Calculated properties

Crystal	Space group	Functional	Calculated electronic band gap [eV]
potassium hafnium oxide (KHfO3)	C2/m, #12	HSEsol+SOC	5.5